Computed values

Q: What does r²SCAN+rVV10 with HSE06 band edges give for BaSiO₃(001)/HfSe₃(001)?
A: The valence offset (film less substrate) is -1.02 eV and the conduction offset (film less substrate) is 4.61 eV.

Task: estimate the r²SCAN+rVV10 with HSE06 band edges result for PtP₂(110)/WSe₂(0001), lattice match 2.
Answer: valence offset (film less substrate) -0.300 eV and conduction offset (film less substrate) 0.0419 eV